DFT results

Bi4Sb4S6TeSe5 (space group #6) by PET-OMat-S+D3(BJ) (machine-learned potential) => bulk elastic modulus 32 GPa
(1 1 1)-oriented fluorite CdF2 surface, 9.5 Å thick layer by DFT (PBE) => nearest-neighbor distance averaged over all atoms 2.374 Å, film thickness (nucleus to nucleus) 7.934 Å, shortest interatomic distance 2.373 Å
ThRhGa (space group #157), neutral Th-on-Rh antisite defect (next to 6 Ga and 3 Th), 27-atom supercell, referenced to the pure elements by r2SCAN meta-GGA => E_form 4.13 eV
(10-10)-oriented hcp Tc surface, 11.8 Å thick layer by DFT (PBE) => electron work function 4.45 eV; vs expt.: Tc (P63/mmc): work function 4.88 eV (polycrystal)
(11-20)-oriented Si3Ge2Sn surface (space group #156), film thickness: 8.1 Å, termination: H by r2SCAN meta-GGA (remark: doubtful: it includes the strain energy of another functional's geometry) => surface energy γ relative to the bulk crystal and gas-phase H2 0.168 J m-2
Ru4Cu3Al3 (space group C2/m) by DFT-LDA => DOS near EF (about ±0.2 eV) 0.792 states/eV per atom
(1 0 0)-oriented ZrO2 surface (space group #137), 14.3 Å thick layer by r2SCAN meta-GGA => valence band maximum below the vacuum level 6.00 eV
WMo2S6 (space group #8), atomically thin sheet, 1L nanosheet by optB88-vdW => valence band maximum below the vacuum level 6.13 eV
GeSi5N8 (space group #166), C atom occupying a N lattice site (next to 4 Si), 12.5% C doping by DFT (PBEsol) (remark: doubtful) => total spin moment ms of the cell 0.425 μ_B, highest spin moment of any atom 0.225 μ_B
B1 ZrC by DFT (PBE) => a 4.710 Å; vs expt.: a = 4.699 Å (NaCl type)
GaSe, neutral Ga-site vacancy in a sheet, simulation box of 36 atoms by PBE+D3 => electron work function 5.49 eV
L12 Pt3Fe, neutral Pt-site vacancy, iron-rich, 32 atoms/cell by DFT (PBEsol) => E_form 1.42 eV
(1 0 0)-oriented BeCdSn2P4 surface (space group #82), 8.5 Å thick layer by r2SCAN meta-GGA => electron affinity 3.90 eV
CSi3 (space group #160) by PET-OMat-S (machine-learned potential) => volume per atom 14.9 Å³/atom
In3AlGaP3As2 (space group #8) by PET-MAD-S 1.6 (machine-learned potential) => bulk elastic modulus 65 GPa
Ag2Cd (space group Immm) by DFT (PBE) => DOS near EF (about ±0.2 eV) 0.300 states/eV per atom